Calculated properties

Q: What does r²SCAN+rVV10 give for TiO2 (rutile) ((110) film strained 50% of the way to the lattice of RhO2, space group Ima2) (remark: not checked against measurements)?
A: The average distance from Ti to its bonded neighbors is 1.959 Å, the shortest bond distance involving titanium is 1.900 Å, the effective number of nearest neighbors around Ti is 6, the largest titanium shift from the ideal position is 0.07 Å and the largest oxygen shift from the ideal position is 0.01 Å.

Task: estimate the HSE06 result for an O vacancy near the interface of Hf0.5Zr0.5O2/SiO2 on the Si(001) substrate (4.7 Å into the amorphous Hf0.5Zr0.5O2 from interface 3, the second interface of SiO2 with Hf0.5Zr0.5O2, at a site bonded to 2 Hf + 1 Zr) (remark: one site in one model; one charge is only metastable; the glass itself may hold the carrier; includes a wider rearrangement of the stack; not converged with the cell's size; a lower structure may be missing; this method missed its lab check; includes rebonding).
Answer: mass-weighted atomic displacement on charge capture or emission, ΔQ (+2/+1) 13.5 amu^½ Å

Q: What does RPBE//rev-vdW-DF2 give for the reaction AlH(CH3)2* → AlH(CH3)* + CH3* on Al-terminated θ-CuAl2(001) precovered with 15.7 Al per nm² (1.46 nm² cell)?
A: The activation energy from the adsorbed reactant is 0.30 eV, the reverse activation barrier from the separately adsorbed products is 0.70 eV, the saddle-point energy with respect to the gaseous reactant is -0.40 eV and the transition-state destabilization relative to the clean surface, both energies referenced to the gas (positive = less stable) is 0.29 eV.

Task: estimate the RPBE result for intergranular diffusion of boron along the Σ3(112)[1-10] symmetrical tilt boundary of bcc molybdenum (remark: the same calculation in r2SCAN missed its lab check).
Answer: Q along [1-10] (formation + migration) 1.79 eV, Q along [11-1] (formation + migration) 1.79 eV, activation energy in the easiest direction minus the bulk value 0.59 eV and difference between grain-boundary and bulk activation energies plus segregation energy (lowest-barrier direction) -0.63 eV